| Crystal | Symmetry | Theory | Result |
|---|---|---|---|
| Ga9Ni3Sc2 | C2/c, No. 15 | DFT-r2SCAN | Ga 4p PDOS per atom integrated over occupied states 2.2; centre of gravity of the occupied Ga 4p states with respect to the Fermi energy -4.55 eV |
| barium lutetium tantalate | Fm-3m, No. 225 | DFT-HSE06 | calculated E_g (direct) 5.05 eV; calculated band gap including spin-orbit coupling 4.96 eV; calculated minimum vertical band gap in the presence of SOC 4.96 eV |